1. Mg2Cu3Ga4 (Fmmm, No. 69): DFT-r2SCAN interband imaginary permittivity ε″ at 3 eV 14, interband imaginary permittivity ε″ at 5 eV 4.6
2. PbPd2O4 (I4_1/a, No. 88): DFT-r2SCAN interband imaginary permittivity ε″ at 3 eV 6.4, interband imaginary permittivity ε″ at 5 eV 3.9
3. GdThPd2 (Amm2): DFT-r2SCAN interband imaginary permittivity ε″ at 3 eV 11, interband imaginary permittivity ε″ at 5 eV 9.9
4. PdPt2Ag (P4/mmm, No. 123): DFT-r2SCAN interband imaginary permittivity ε″ at 0.5 eV 98, interband imaginary permittivity ε″ at 0.75 eV 65, interband imaginary permittivity ε″ at 1 eV 38, interband imaginary permittivity ε″ at 1.25 eV 32, interband imaginary permittivity ε″ at 1.5 eV 26, interband imaginary permittivity ε″ at 2 eV 17
5. Ca2Pt3Al9 (Cmcm): DFT-r2SCAN interband imaginary permittivity ε″ at 0.5 eV 25, interband imaginary permittivity ε″ at 0.75 eV 18, interband imaginary permittivity ε″ at 1 eV 10, interband imaginary permittivity ε″ at 1.25 eV 4.7, interband imaginary permittivity ε″ at 1.5 eV 11, interband imaginary permittivity ε″ at 2 eV 24
6. HfRuIr6 (P4/mmm): DFT-r2SCAN interband imaginary permittivity ε″ at 3 eV 20, interband imaginary permittivity ε″ at 5 eV 11
7. Sr2RhPdBi4 (Amm2, No. 38): r2SCAN+rVV10 interband imaginary permittivity ε″ at 3 eV 9.3, interband imaginary permittivity ε″ at 5 eV 7.1
8. LaNiGa (P21/c): DFT-r2SCAN interband imaginary permittivity ε″ at 0.5 eV 59, interband imaginary permittivity ε″ at 0.75 eV 41, interband imaginary permittivity ε″ at 1 eV 34, interband imaginary permittivity ε″ at 1.25 eV 27, interband imaginary permittivity ε″ at 1.5 eV 22, interband imaginary permittivity ε″ at 2 eV 21
9. La8PTe4S3 (R-3m, No. 166): r2SCAN+rVV10 interband imaginary permittivity ε″ at 3 eV 4.9, interband imaginary permittivity ε″ at 5 eV 7.7
10. CaLaRhCu (Amm2, No. 38): DFT-r2SCAN interband imaginary permittivity ε″ at 0.5 eV 42, interband imaginary permittivity ε″ at 0.75 eV 21, interband imaginary permittivity ε″ at 1 eV 32, interband imaginary permittivity ε″ at 1.25 eV 31, interband imaginary permittivity ε″ at 1.5 eV 21, interband imaginary permittivity ε″ at 2 eV 17
11. Hf2MnRh (P4/mmm, No. 123): DFT-r2SCAN interband imaginary permittivity ε″ at 3 eV 18, interband imaginary permittivity ε″ at 5 eV 11
12. CoAuSe2 (R-3m, No. 166): DFT-r2SCAN interband imaginary permittivity ε″ at 0.5 eV 0.00, interband imaginary permittivity ε″ at 0.75 eV 0.00, interband imaginary permittivity ε″ at 1 eV 0.08, interband imaginary permittivity ε″ at 1.25 eV 5.8, interband imaginary permittivity ε″ at 1.5 eV 12, interband imaginary permittivity ε″ at 2 eV 17
13. MgZnSn (P6_3mc, No. 186): DFT-r2SCAN interband imaginary permittivity ε″ at 3 eV 24, interband imaginary permittivity ε″ at 5 eV 3.5
14. L10 PtCd: DFT-r2SCAN interband imaginary permittivity ε″ at 3 eV 10, interband imaginary permittivity ε″ at 5 eV 6.7
15. MgPt (P4/mmm, No. 123): DFT-r2SCAN interband imaginary permittivity ε″ at 0.5 eV 7.8, interband imaginary permittivity ε″ at 0.75 eV 10, interband imaginary permittivity ε″ at 1 eV 17, interband imaginary permittivity ε″ at 1.25 eV 21, interband imaginary permittivity ε″ at 1.5 eV 21, interband imaginary permittivity ε″ at 2 eV 17
16. Sr3Cu4As4 (P-3m1, No. 164): DFT-r2SCAN interband imaginary permittivity ε″ at 0.5 eV 19, interband imaginary permittivity ε″ at 0.75 eV 9.1, interband imaginary permittivity ε″ at 1 eV 6.0, interband imaginary permittivity ε″ at 1.25 eV 5.9, interband imaginary permittivity ε″ at 1.5 eV 8.6, interband imaginary permittivity ε″ at 2 eV 9.7
17. covellite copper(II) sulfide: DFT-r2SCAN interband imaginary permittivity ε″ at 3 eV 5.6, interband imaginary permittivity ε″ at 5 eV 8.4
18. YbMg2Bi2 (P-3m1, No. 164): r2SCAN+rVV10 interband imaginary permittivity ε″ at 0.5 eV 4.9, interband imaginary permittivity ε″ at 0.75 eV 4.7, interband imaginary permittivity ε″ at 1 eV 4.5, interband imaginary permittivity ε″ at 1.25 eV 4.6, interband imaginary permittivity ε″ at 1.5 eV 4.0, interband imaginary permittivity ε″ at 2 eV 3.1
19. Ca8Au3As2 (Cmmm, No. 65): DFT-r2SCAN interband imaginary permittivity ε″ at 3 eV 9.3, interband imaginary permittivity ε″ at 5 eV 5.1
20. BaPd2InSb (P4/nmm): r2SCAN+rVV10 interband imaginary permittivity ε″ at 0.5 eV 62, interband imaginary permittivity ε″ at 0.75 eV 46, interband imaginary permittivity ε″ at 1 eV 39, interband imaginary permittivity ε″ at 1.25 eV 26, interband imaginary permittivity ε″ at 1.5 eV 21, interband imaginary permittivity ε″ at 2 eV 11
21. Y4Si3 (I-43d, No. 220): DFT-r2SCAN interband imaginary permittivity ε″ at 0.5 eV 16, interband imaginary permittivity ε″ at 0.75 eV 22, interband imaginary permittivity ε″ at 1 eV 29, interband imaginary permittivity ε″ at 1.25 eV 36, interband imaginary permittivity ε″ at 1.5 eV 23, interband imaginary permittivity ε″ at 2 eV 16
22. Hf3C2P (P6_3/mmc, No. 194): DFT-r2SCAN interband imaginary permittivity ε″ at 3 eV 11, interband imaginary permittivity ε″ at 5 eV 8.4
23. Co2Zn11 (I-43m, No. 217): DFT-r2SCAN interband imaginary permittivity ε″ at 0.5 eV 29, interband imaginary permittivity ε″ at 0.75 eV 30, interband imaginary permittivity ε″ at 1 eV 27, interband imaginary permittivity ε″ at 1.25 eV 30, interband imaginary permittivity ε″ at 1.5 eV 45, interband imaginary permittivity ε″ at 2 eV 36
24. SrRu2Ge2 (I4/mmm, No. 139): DFT-r2SCAN interband imaginary permittivity ε″ at 3 eV 11, interband imaginary permittivity ε″ at 5 eV 9.1
25. LaSnOSe2 (P4/nmm, No. 129): r2SCAN+rVV10 interband imaginary permittivity ε″ at 3 eV 6.4, interband imaginary permittivity ε″ at 5 eV 8.4
26. HfZn2Al (P4/mmm, No. 123): DFT-r2SCAN interband imaginary permittivity ε″ at 0.5 eV 19, interband imaginary permittivity ε″ at 0.75 eV 21, interband imaginary permittivity ε″ at 1 eV 19, interband imaginary permittivity ε″ at 1.25 eV 20, interband imaginary permittivity ε″ at 1.5 eV 17, interband imaginary permittivity ε″ at 2 eV 18
27. RhCuZnGa (F-43m, No. 216): DFT-r2SCAN interband imaginary permittivity ε″ at 3 eV 5.9, interband imaginary permittivity ε″ at 5 eV 10
28. Ta2TeS3 (Imm2, No. 44): r2SCAN+rVV10 interband imaginary permittivity ε″ at 0.5 eV 9.8, interband imaginary permittivity ε″ at 0.75 eV 11, interband imaginary permittivity ε″ at 1 eV 10, interband imaginary permittivity ε″ at 1.25 eV 5.2, interband imaginary permittivity ε″ at 1.5 eV 3.2, interband imaginary permittivity ε″ at 2 eV 1.9
29. Pr3Al4Si6 (P-3m1, No. 164): DFT-r2SCAN interband imaginary permittivity ε″ at 0.5 eV 52, interband imaginary permittivity ε″ at 0.75 eV 27, interband imaginary permittivity ε″ at 1 eV 19, interband imaginary permittivity ε″ at 1.25 eV 17, interband imaginary permittivity ε″ at 1.5 eV 16, interband imaginary permittivity ε″ at 2 eV 20
30. Sm4MgRh (F-43m, No. 216): DFT-r2SCAN interband imaginary permittivity ε″ at 3 eV 12, interband imaginary permittivity ε″ at 5 eV 4.1
31. Y11Zn4Al9 (Cmmm, No. 65): DFT-r2SCAN interband imaginary permittivity ε″ at 3 eV 15, interband imaginary permittivity ε″ at 5 eV 6.1
32. NbPt8Zn2 (C2/m, No. 12): DFT-r2SCAN interband imaginary permittivity ε″ at 0.5 eV 99, interband imaginary permittivity ε″ at 0.75 eV 63, interband imaginary permittivity ε″ at 1 eV 48, interband imaginary permittivity ε″ at 1.25 eV 40, interband imaginary permittivity ε″ at 1.5 eV 33, interband imaginary permittivity ε″ at 2 eV 32